Computed values

single copper adatom on a pseudomorphic palladium monolayer on copper (111) | r²SCAN+rVV10 (remark: the adatom is metastable, as it's lower once it enters or rearranges the surface; the adatom is partly embedded, or the surface buckles under it; the added element's arrangement is assumed) | shortest distance to an Pd atom at the most stable adsorption site: 2.51 Å | perpendicular height over the clean surface's highest atom, in the most favorable site: 2.17 Å | Bader charge in the most favourable adsorption site: 0.21 e | absolute Hirshfeld spin moment of the adatom at its most stable site: 0.00 Bohr magnetons
an adlayer of atomic O on Ir(111), 1.03 nm² cell | r²SCAN+rVV10//rev-vdW-DF2 | average formation energy per adsorbate with respect to O2 gas, 13.6 adsorbates/nm²: -1.42 eV
amorphous Al2O3 with 7.2 OH per 100 Å² of surface, reaction O-H* + MoCl5 → O-MoCl4* + HCl at a full inhibitor layer of methanethiol (bound by MeSH + OH* → CH3S* + H2O; 4.5 per nm²), less one molecule per cell,, 1.11 nm² surface unit cell, gas-phase pressure of 10 Pa | transition-state theory on optB88-vdW//r²SCAN+rVV10 (remark: not checked against measurements; an unconfirmed saddle; one patch of a glass that a learned potential made; the slab has a lower form; with estimated vibrations) | log10 of the net turnover frequency in s⁻¹ at 250 °C, neglecting competing reactions: -7.0 | log10 of the net turnover frequency in s⁻¹ at 400 °C, neglecting competing reactions: -5.4 | log10 of the net turnover frequency in s⁻¹ at 550 °C, neglecting competing reactions: -4.8
amorphous HfO2 with 6.7 OH per 100 Å² of surface, reaction C6H13S* + H* → HexSH at a full inhibitor layer of hexanethiol (bound by HexSH + OH* → C6H13S* + H2O; 4.2 per nm²), 1.19 nm² of surface per supercell | HSE06-D3(BJ)//r²SCAN+rVV10 (remark: r2SCAN+rVV10 missed its lab check on layers' densities and losses; one patch of a glass that a learned potential made) | activation energy: 0.50 eV | reaction energy to the adsorbed products: 0.28 eV | ΔEr (gaseous product desorbed): 1.42 eV | gaseous product desorption energy: 1.14 eV
hydroxylated monoclinic ZrO2(-111), with 4.5 bridging OH per nm², C atom (in C6H17N2OZr; bonded to 2 H, N and C; one of 2 alike) of the adsorbed product of the step O-Zr(NEtMe)3* + H2O → O-Zr(NEtMe)2(OH)* + HNEtMe (earlier: Zr(NEtMe)4 binds at O-H and loses NEtMe as HNEtMe), coverage 0.75 per nm² | HSE06 ΔSCF on r²SCAN+rVV10 geometries (remark: not checked against measurements; the product may have lower forms) | core-level C 1s binding-energy shift (relative to C bonded to 2 H, N and C in gaseous Zr(NEtMe)4): -0.30 eV
dried amorphous SiO2, with strained, exposed Si and 1.4 free OH per nm², MoCl5 adsorbed on a full inhibitor layer of butanethiol (bound by BuSH → C4H9S* + H*; 0.7 per nm²), 1.45 nm² cell | transition-state theory on rev-vdW-DF2//r²SCAN+rVV10 (remark: not checked against measurements; one patch of a glass that a learned potential made; the slab has a lower form; with estimated vibrations) | log10(k_des/s⁻¹) for molecular desorption at 250 °C: 12.1
InGaZnO4 in a low-density amorphous state at 4.75 g/cm³, O atom (bonded to 2 In and 1 Ga; 3.94 Å from the defect) at interstitial H (charge -1; as a hydroxyl; nearest metals Zn at 2.5 Å, In at 2.8 Å, Ga at 2.9 Å, In at 2.9 Å and Ga at 3.5 Å) | r2SCAN meta-GGA (remark: not checked against measurements; a learned potential made the glass; it may ionize in a larger cell; metals trap two of the electrons, and in HSE06 such forms are almost never as stable as charge +1; includes a lasting rearrangement of the glass; without the cell's charged background, about 0.2 eV higher per unit of positive charge; with the core hole its sign may differ) | initial-state O 1s core-level binding energy shift relative to the O average in the defect-free film: -0.28 eV | initial-state O 1s core-level binding energy shift relative to the same atom in the defect-free structure: -0.23 eV
bare Mo(110), reaction Mo(PhEt)2 → Mo(PhEt)* + PhEt* (Mo(PhEt)2 = bis(ethylbenzene)molybdenum) at a full inhibitor layer of pyridine (bound by pyridine → C5H4N* + ½ H2; 4.6 per nm²), less one molecule per cell,, 1.54 nm² cell, gas at 10 Pa | transition-state theory on rev-vdW-DF2//r²SCAN+rVV10 (remark: not checked against measurements; a structure isn't fully relaxed; from a constrained structure, not a true saddle; the final products' energy is unknown; with estimated vibrations) | log10 of the net turnover frequency in s⁻¹ at 150 °C, neglecting competing reactions: -54.2 | log10 of the net turnover frequency in s⁻¹ at 250 °C, neglecting competing reactions: -44.0 | log10 of the net turnover frequency in s⁻¹ at 350 °C, neglecting competing reactions: -37.1
Pca2₁ HfO2 with 18.8% Ti on the cation sites, zero stress, single Hf26Ti6O64 SQS, homogeneous polarization switching via the tetragonal phase | HSE06 on r²SCAN+rVV10 geometries (remark: not checked against measurements; the tetragonal structure is distorted) | energy barrier for polarization reversal: 48.3 meV per formula unit
zinc-blende GaP, As substituting for P, uncharged defects, concentration 1×10^20 cm^-3 | r²SCAN + T-matrix and Boltzmann transport (remark: this method missed its lab check) | relative reduction in κph (300 K): 36 % | additional thermal resistivity at 300 K: 5.4 m K/kW
polar dissociation of an isolated GeH(NH2)3 molecule to GeH(NH2)2⁺ and NH2⁻ by electron impact | CCSD(T)//ωB97X-D3(BJ) (remark: not checked against measurements) | thermochemical threshold at 0 K: 9.30 eV
Ni (Fm-3m), cadmium as a solute on the (111) face, vicinal (332) face without reconstruction, 11.3 Å terraces separated by close-packed B ledges (triangular microfacets), one Cd solute per 7.3 Å of ledge, incorporated in place of an edge Ni atom | GGA-PBEsol | vertical position with respect to the bulk-terminated step edge (positive upward): 0.32 Å | lateral offset from the unrelaxed step edge toward the lower terrace: 0.22 Å | minimum Cd-Ni distance: 2.57 Å
elementary step MoO2Cl2* + * → MoOCl2* + O* on tetragonal MoSi2(112) with Si termination | RPBE//rev-vdW-DF2 (remark: this method puts whole depositions too far uphill) | surface reaction energy ΔE, each adsorbate in its own cell: -0.33 eV
isolated Cu adatom on Pt(111) | RPBE (remark: the same calculation in r2SCAN+rVV10 missed its lab check on metal adatoms) | E_ads (vs. isolated atom, negative = bound): -2.788 eV
NiNbP2 (Pnma), crystal structure from r2SCAN, cell edges b, a, c in order of increasing length | r²SCAN + Boltzmann transport with a constant mean free path (remark: this method missed its lab check; the bands' parts of the mean Hall coefficient nearly cancel, so unequal scattering could change even its sign) | Hall carrier density at 295 K from the absolute value of the average Hall coefficient: 1.74 ×10²² cm⁻³ | Hall mobility at 295 K normalized to a 1 nm mean free path: 1.40 cm²/(V s)
rock salt AlN with compensating vacancies on 4.17% of the cation sites and compensating vacancies on 4.17% of the N sites, σ = 0, Al46N46 supercell | DFT-LDA (remark: the same calculation in r2SCAN+rVV10 missed its lab check) | energy referenced to the wurtzite polymorph: 142.5 meV per formula unit
rutile TiO2 with 2 La for Ti and 1 O vacancy in 12 formula units, lowest arrangement found, stress-free, space group P1, the ideal rutile cell's axes a ≤ b | DFT-LDA (remark: not checked against measurements; the rutile cell is probably only metastable; the rutile cell is partly reconstructed; the rutile cell can't hold a distortion that may lower it; an anion lies between two sites, so this means little; the cell is polar, so this may be a frozen ferroelectric's response; undoped rutile TiO2 comes out much too soft; includes local shifts around the defects) | ionic polarization calculated from formal charges: 32.5 μC/cm2
vacant O site in amorphous Ga2O3, simulation cell of 180 atoms, sample ID 4 | DD-PBE0 (remark: a learned potential made the glass; not checked against measurements; corrected for the glass's own relaxation) | energy separation EC − ET for the +2/0 transition between the lowest-energy sites of the two charge states: 0.78 eV
P-4m2 Si3Ge with 3.8×10²⁰ Sb atoms/cm³ occupying 3.12% of the Ge positions, ordered alloy, periodic dopants in charge state q = 0, undoped lattice parameters from r2SCAN, w/o SOC | HSE06 on r²SCAN geometries (remark: this method missed its lab check) | calculated Δ(EC − EV) on doping for the host-like band edges: -0.068 eV
bare Ru(0001), H2 adsorbed, 1.01 nm² cell | transition-state theory on rev-vdW-DF2//r²SCAN+rVV10 (remark: this method missed its lab check on desorption; the adsorbed molecule has a nearly broken bond) | Arrhenius activation energy of molecular desorption at 250 °C: 0.47 eV | log10(k_des/s⁻¹) for molecular desorption at 150 °C: 9.1 | log10(k_des/s⁻¹) for molecular desorption at 250 °C: 10.2 | log10(k_des/s⁻¹) for molecular desorption at 350 °C: 10.9 | log10(k_des/s⁻¹) for molecular desorption at 450 °C: 11.4
elementary step CH2* → CH* + H* on the Ru/Si-terminated (110) surface of RuSi in the CsCl structure type | rev-vdW-DF2 | C-H bond length in the transition state (breaking bond): 1.60 Å | ν‡ (magnitude of the imaginary frequency, fixed slab): 761 cm-1 | Bader charge on the adsorbate in the transition state (net): -1.02 e | zero-point energy correction to the forward activation energy: -0.08 eV
β-Si3N4(0001) passivated by 6.0 NH2 and 6.0 NH per nm², etch step (*N)2(*NH)Si(NH2) + HF(g) + HF(g) → (*N)2(*NH)SiF + HF(g) + NH3(g) (HF replacing NH2, with a second HF as the proton's relay), periodic surface cell, 1.50 nm² in area | rev-vdW-DF2//r²SCAN+rVV10 (remark: r2SCAN+rVV10 missed its lab check on barriers; a higher saddle may lie on the way; the saddle covers only a later part of the step) | energy barrier referenced to an intermediate: 1.15 eV | ETS − E_separated reactants: -0.43 eV
reaction Ir(C2H4)2(Cp)* → Ir(cyclo[CCHCHCHCH])(C2H4)2* + H* on Si-terminated IrSi(011) (axes b < a < c) | rev-vdW-DF2 (remark: this method missed its lab check) | Ea,app (from the gas-phase reactant): -0.58 eV
Al7GaN8 (Cm), Ru substituting for Ga, chemically ordered alloy | r²SCAN with HSE06 band edges (remark: a charge may not be stable) | maximum stable charge state: 3 e
A-type La2O3, Ti substituting for La, lowest-energy structure taken separately for each charge | DD-r²SCAN (remark: not checked against measurements) | charge-state +2 relaxation volume, Fermi level pinned to the valence band edge: 1.3 Å3 | relaxation volume ΔV_rel of the +2 charge state, Fermi energy at the conduction band edge: 2.2 Å3
Pd2NiTe2 (Ibam), after r2SCAN structural relaxation, unit cell with c < a < b | HSE06 + Boltzmann transport with a constant mean free path (remark: not checked against measurements) | relative resistivity change in a transverse magnetic field (orbital effect, averaged over three axes, B times mean free path of 100 T nm): 4.5 % | relative resistivity change in a transverse magnetic field (orbital effect, averaged over three axes, B times mean free path of 1000 T nm): 79 % | relative resistivity change from orbital motion in a longitudinal magnetic field, averaged over three axes at Bℓ = 100 T nm: 1.9 % | relative resistivity change from orbital motion in a longitudinal magnetic field, averaged over three axes at Bℓ = 1000 T nm: 29 %
H at an interstitial site in amorphous In-Zn oxide (In:Zn = 1:5 at. ratio) | HSE06 hybrid DFT (remark: a learned potential made the glass; not checked against measurements) | standard deviation over sites of the lowest single-hop barrier for proton transfer to another O, charge +1: 0.21 eV
the gas-phase dissociation TaMe3 → TaMe2 + CH3 | ωB97M-V//ωB97X-D3(BJ) (remark: not checked against measurements; a ground state's spin is unsure; spin-contaminated) | bond strength (BDE, 0 K): 3.11 eV
In-Ga-Zn oxide (amorphous, 5:1:3 metal atomic ratio), O atom (bonded to 4 In; 3.36 Å from the defect) at interstitial H (charge +1; as a hydroxyl; nearest metals Zn at 2.3 Å, In at 2.6 Å, In at 2.7 Å, In at 2.7 Å and Zn at 3.0 Å) | HSE06 on r²SCAN geometries (remark: such values missed their lab check; a learned potential made the glass) | ¹⁷O quadrupole coupling C_Q (eQV_zz/h): -1.78 MHz
Ce-doped monoclinic Hf0.5Zr0.5O2 (P21/c) with 6.25% of cation sites substituted, epitaxially strained to the (111) plane of the polar phase at +3% biaxial strain, in its own lowest-energy orientation, single Hf15Zr15Ce2O64 SQS | r²SCAN+rVV10 (remark: not checked against measurements) | min(apc, bpc, cpc): 5.008 Å | bpc (apc ≤ bpc ≤ cpc): 5.164 Å | longest edge of the pseudocubic cell: 5.364 Å
monoclinic P21/c HfO2 with 6.25% cation-site Nd doping and 1.56% of O sites vacant for charge compensation, σ = 0, single SQS configuration, Hf30Nd2O63 | r2SCAN meta-GGA (remark: not checked against measurements) | relative energy with respect to the ferroelectric Pca2_1 phase: -37.2 meV per formula unit
perovskite-type SrTiO3 in which hafnium replaces 7 of the titanium atoms in 8 formula units, single quasirandom supercell, fully relaxed at zero pressure, P-1 phase, pseudocubic lattice parameters a ≤ b ≤ c | GGA-PBEsol (remark: not checked against measurements) | a: 4.045 Å | unit-cell dimension b: 4.051 Å | unit-cell dimension c: 4.054 Å | formula unit volume Vfu: 66.43 Å3 | average M–X–M angle between connected octahedra: 157.9 degrees | largest absolute difference between a cell angle and 90°: 0.3 degrees